Computed values

1. tetragonal Fe4CoPd2Ni (space group #99): PET-OMat-S (machine-learned potential) volume 12.6 Å³/atom